HfRbCsO3 (C2/c, #15) | r²SCAN | distance to the next valence band: 0.06 eV
K<sub>3</sub>Mg<sub>2</sub>CdCl<sub>9</sub> (P-3m1) | r2SCAN+rVV10 | distance to the next valence band: 0.00 eV
Rb<sub>2</sub>Na<sub>2</sub>BaBi<sub>2</sub> (R-3m) | r2SCAN+rVV10 | distance to the next valence band: 0.00 eV
Rb<sub>2</sub>AuH<sub>3</sub> (C2/c) | r²SCAN | distance to the next valence band: 0.00 eV
BaCu<sub>2</sub>SiSe<sub>3</sub>S (P1) | r2SCAN+rVV10 | distance to the next valence band: 0.67 eV
AgBS<sub>2</sub> (R3c) | r²SCAN | distance to the next valence band: 0.23 eV
α-Sr<sub>2</sub>V<sub>2</sub>O<sub>7</sub> (P-1) | r²SCAN | distance to the next valence band: 0.01 eV
BiCuP<sub>2</sub>Se<sub>6</sub> (R-3) | r2SCAN+rVV10 | distance to the next valence band: 0.03 eV
PtGeS3 (C2/m) | r2SCAN+rVV10 | distance to the next valence band: 0.31 eV
CaSe<sub>2</sub>O<sub>6</sub> (P2<sub>1</sub>/c) | r²SCAN | distance to the next valence band: 0.00 eV
Li2PbO3 (C2/c) | r²SCAN | distance to the next valence band: 0.02 eV
MgInRhO4 (P4122) | r²SCAN | distance to the next valence band: 0.00 eV
townendite (Na<sub>8</sub>ZrSi<sub>6</sub>O<sub>18</sub>) | r²SCAN | distance to the next valence band: 0.00 eV
Rb<sub>2</sub>Ag<sub>4</sub>S<sub>3</sub> (C2/m) | r²SCAN | distance to the next valence band: 0.23 eV
La<sub>2</sub>ThS<sub>5</sub> (Pnma) | r²SCAN | distance to the next valence band: 0.04 eV
CH<sub>6</sub>N<sub>6</sub>O (P2<sub>1</sub>/c) | r2SCAN+rVV10 | distance to the next valence band: 0.02 eV
CuPO<sub>4</sub> (Cc) | r2SCAN+rVV10 | distance to the next valence band: 0.08 eV
Tl<sub>3</sub>DyY<sub>2</sub>Se<sub>6</sub> (C2/m) | r2SCAN+rVV10 | distance to the next valence band: 1.02 eV
C<sub>12</sub>H<sub>4</sub>Cl<sub>8</sub>CrN<sub>2</sub> (C2/c) | r2SCAN+rVV10 | distance to the next valence band: 0.00 eV
YBiSe<sub>3</sub> (P2<sub>1</sub>/m) | r2SCAN+rVV10 | distance to the next valence band: 0.24 eV
CaNb<sub>2</sub>O<sub>6</sub> (Pbam) | r²SCAN | distance to the next valence band: 0.01 eV
Tl<sub>2</sub>Zr(PO<sub>4</sub>)<sub>2</sub> (P-3) | r²SCAN | distance to the next valence band: 0.00 eV
C32H40N2S2 (P-1) | r2SCAN+rVV10 | distance to the next valence band: 1.06 eV
RbCeON (R3m) | r²SCAN | distance to the next valence band: 0.12 eV
RbAuBr<sub>2</sub> (R-3m) | r2SCAN+rVV10 | distance to the next valence band: 0.00 eV
Cs<sub>4</sub>GeS<sub>4</sub> (P4<sub>2</sub>/nmc) | r2SCAN+rVV10 | distance to the next valence band: 0.00 eV
Cs<sub>3</sub>RbAu<sub>2</sub>P<sub>2</sub> (Pm) | r2SCAN+rVV10 | distance to the next valence band: 0.93 eV
RbYCl4 (C2/c) | r2SCAN+rVV10 | distance to the next valence band: 0.07 eV
Pb<sub>3</sub>Zr<sub>2</sub>TiO<sub>9</sub> (Cm) | r²SCAN | distance to the next valence band: 0.68 eV
KYTiO<sub>4</sub> (Pbcm) | r²SCAN | distance to the next valence band: 0.00 eV
C<sub>27</sub>H<sub>33</sub>N<sub>3</sub>O<sub>5</sub> (P1) | r2SCAN+rVV10 | distance to the next valence band: 1.02 eV
Fr2ThO3 (C2/m) | r²SCAN | distance to the next valence band: 0.00 eV